gaseous Ni(Me-amd)2, Me-amd: N,N'-dimethylacetamidinate
functional: ωB97M-V//ωB97X-D3(BJ)
multiplicity of the electronic ground state: 1

gaseous Ru(SiH2Cl)Cl3
functional: ωB97M-V//ωB97X-D3(BJ)
multiplicity of the electronic ground state: 3

gaseous PdF(hfac)⁺, cation of: fluoro(hexafluoroacetylacetonato)palladium
functional: ωB97M-V//ωB97X-D3(BJ)
2S+1 (ground state): 2

gaseous Cu(C2H5)(dmap), dmap: 1-dimethylamino-2-propoxide
functional: ωB97M-V//ωB97X-D3(BJ)
multiplicity of the electronic ground state: 2

gaseous Ru(SiClF2)Cl3
functional: ωB97M-V//ωB97X-D3(BJ)
multiplicity of the electronic ground state: 1

gaseous Mo((CH3)3CN)2Cl
functional: ωB97M-V//ωB97X-D3(BJ)
multiplicity of the electronic ground state: 2

gaseous Cr(CO)4(PH3)⁺, cation of: tetracarbonyl(phosphine)chromium
functional: ωB97M-V//ωB97X-D3(BJ)
remark: a ground state's spin is unsure
2S+1 (ground state): 4

gaseous Cu(OH)(iPr-amd)⁻, rearranged, anion of: (N,N'-diisopropylacetamidinato)(hydroxo)copper
functional: ωB97M-V//ωB97X-D3(BJ)
2S+1 (ground state): 1

gaseous W(CO)5(CNMe)⁻, in loosely held pieces, anion of: pentacarbonyl(methyl isocyanide)tungsten
functional: ωB97M-V//ωB97X-D3(BJ)
2S+1 (ground state): 2